DFT results

rhombohedral Br2 Cl3 I1 Pb3 (space group R3); HSE06; calculated energy band gap: 3.42 eV
monoclinic Al2 Cs2 P2 S1 (space group C2/m); PBEsol0; calculated energy band gap: 3.21 eV
ReSi (space group P213); HSEsol; calculated energy band gap: 0.00 eV [observed: band gap = 0 eV (FeSi type, a metal, no gap)]
orthorhombic Al5 Ta1 Ti2 (space group Pmmm); MS-PBEl; calculated energy band gap: 0.00 eV
ZnGa2Se2 (space group C2/m), on the lattice of HgGa2Se2; r2SCAN; calculated energy band gap: 1.13 eV
RbKPo (space group I-4m2); HSE06; calculated energy band gap: 2.24 eV
orthorhombic Al4 C1 S4 (space group Cmc21); DD-RSH-CAM; calculated energy band gap: 4.12 eV
trigonal F6 Ga1 Ge1 Tl1 (space group P3); HSE06; calculated energy band gap: 5.71 eV